First-principles data

| Compound | System | Theory | Remark | Result |
|---|---|---|---|---|
| the gas-phase oxidative addition WCp2 + NH3 → WH(NH2)Cp2 | - | ωB97X-D3(BJ) | - | S(TS) − S(separated reactants) at 298 K and 1 bar on the singlet spin surface -167.8 J/(mol K); ΔZPVE from the separated reactants to the singlet TS 0.8 kJ mol⁻¹ |
| the gas-phase reaction C6H5NH2 + cyclo[OSiH2OSiH2OSiH2] → C6H5NHSiH2OSiH2OSiH2OH | second reactant: a molecular model of a siloxane ring of three Si; surface modeled: silica | ωB97X-D3(BJ) | - | S(TS) − S(separated reactants) at 298 K and 1 bar on the singlet spin surface -174.5 J/(mol K); ΔZPVE from the separated reactants to the singlet TS 1.2 kJ mol⁻¹ |
| gas-phase reaction CoCp(CO) + Si(OH)(NH2)3 → CoH(OSi(NH2)3)Cp(CO) | second reactant: a molecular model of a silanol on nitride; surface modeled: silicon nitride | ωB97X-D3(BJ) | - | S(TS) − S(separated reactants) at 298 K and 1 bar on the singlet spin surface -203.6 J/(mol K); ΔZPVE from the separated reactants to the singlet TS -3.5 kJ mol⁻¹ |
| homogeneous gas-phase protolytic reaction between MoOF4 and CH3OH producing MoO(CH3O)F3 and HF | - | ωB97X-D3(BJ) | - | S(TS) − S(separated reactants) at 298 K and 1 bar on the singlet spin surface -160.4 J/(mol K); ΔZPVE from the separated reactants to the singlet TS -3.5 kJ mol⁻¹ |
| oxidative addition RhCl(PF3)(g) + HCl(g) → RhHCl2(PF3)(g) | - | ωB97X-D3(BJ) | - | S(TS) − S(separated reactants) at 298 K and 1 bar on the triplet path -116.9 J/(mol K); ZPE correction to ΔH‡ (triplet surface, relative to separated reactants) -1.4 kJ mol⁻¹ |
| gas-phase reaction HfI4 + Si(NH2)4 → Hf(NH2)I3 + SiI(NH2)3 | second reactant: a molecular model of an amino group; surface modeled: silicon nitride | ωB97X-D3(BJ) | another of the model's groups binds in the highest saddle, which may lie too low | S(TS) − S(separated reactants) at 298 K and 1 bar on the singlet spin surface -183.5 J/(mol K); ΔZPVE from the separated reactants to the singlet TS 8.2 kJ mol⁻¹ |
| gas-phase reaction WCl5 + B(OH)(OSiH3)2 → W(OB(OSiH3)2)Cl4 + HCl | second reactant: a molecular model of boron's hydroxyl; surface modeled: silica | ωB97X-D3(BJ) | - | entropy of activation at 298 K and 1 bar (doublet pathway, from separated reactants) -185.5 J/(mol K); ZPE(TS) − ΣZPE(isolated reactants) for the doublet path -11.0 kJ mol⁻¹ |
| gas-phase reaction MoO2Br2 + cyclo[OSiH2OSiH2OSiH2OSiH2] → MoO2(OSiH2OSiH2OSiH2OSiH2Br)Br | second reactant: a molecular model of a siloxane ring of four Si; surface modeled: silica | ωB97X-D3(BJ) | - | S(TS) − S(separated reactants) at 298 K and 1 bar on the singlet spin surface -209.6 J/(mol K); ΔZPVE from the separated reactants to the singlet TS 4.5 kJ mol⁻¹ |
| gas-phase reaction Si(CH3)3(OCH3) + SiF(OH)(OSiH3)2 → Si(CH3)3(OSiF(OSiH3)2) + CH3OH | second reactant: a molecular model of a silanol beside a fluoride; surface modeled: silica | ωB97X-D3(BJ) | - | S(TS) − S(separated reactants) at 298 K and 1 bar on the singlet spin surface -225.8 J/(mol K); ΔZPVE from the separated reactants to the singlet TS 7.2 kJ mol⁻¹ |
| the gas-phase protolysis IrF6 + HN(CH3)2 → Ir(N(CH3)2)F5 + HF | - | ωB97X-D3(BJ) | - | activation entropy at 298 K and 1 bar (from separated reactants, quartet path) -117.4 J/(mol K); zero-point contribution to the activation enthalpy (from separated reactants, quartet path) -9.6 kJ/mol |
| the gas-phase oxidative addition MoCl4 + NH3 → MoH(NH2)Cl4 | - | ωB97X-D3(BJ) | - | S(TS) − S(separated reactants) at 298 K and 1 bar on the singlet spin surface -158.2 J/(mol K); ΔZPVE from the separated reactants to the singlet TS 1.3 kJ mol⁻¹ |
| the gas-phase protolysis RhCp(CO)2 + HI → RhI(CO)2 + CpH | - | ωB97X-D3(BJ) | - | S(TS) − S(separated reactants) at 298 K and 1 bar on the singlet spin surface -150.1 J/(mol K); ΔZPVE from the separated reactants to the singlet TS -1.2 kJ mol⁻¹ |